crystal, space group, method, highest polar longitudinal optical phonon frequency [cm-1]
ordered Mg₀.₂Cd₀.₈S, #160, r²SCAN and r²SCAN+rVV10, 394
Sr3Fe2O5Cl2, I4/mmm, r²SCAN+U and HSE06, 793
MFM-300(V(III)) (C₁₆H₈O₁₀V₂), -, r²SCAN+rVV10 and HSE06, 3788
Cs2S5, P212121, r²SCAN and r²SCAN+rVV10, 512
Mo₃Te₂Se₄, #187, r²SCAN and r²SCAN+rVV10, 347
AgYBaS₃, #63, DFT (r2SCAN), 295
Sn₃Mg₂O₈, #186, DFT (r2SCAN), 683
MnK₂Te₂, #72, r²SCAN+rVV10 and HSE06, 207